DFT results

Formula & Symmetry & Case & Method & Remark & Result \\
\hline
Ga6SbAs5 & P31m & (10-10) surface, 12.1 Å film & PET-MAD-S 1.6 (machine-learned potential) & - & surface energy 0.59 J/m² \\
TiMo3S2Se6 & P3m1 & neutral S vacancy (site 2 of 2), 48-atom cell, from the pure elements & MS-PBEl & doubtful: it includes the strain energy of another functional's geometry & formation energy 3.07 eV \\
gamma2-Cr$_{5}$Al$_{8}$ & - & Al-site Ge (next to 9 Al and 3 Cr), site fraction 1/16 & v2-sregTM & doubtful & N(E) within ~0.4 eV of E$_{F}$ 0.663 states/eV per atom; spin polarization ratio near the Fermi energy -16.97 %; total spin moment per cell 7.476 Bohr magnetons; largest single-site spin moment (m$_{max}$) 2.336 Bohr magnetons \\
Hf4InBi & Cmmm & - & vdW-DF-C09 & - & N(E) within ~0.4 eV of E$_{F}$ 0.706 states/eV per atom \\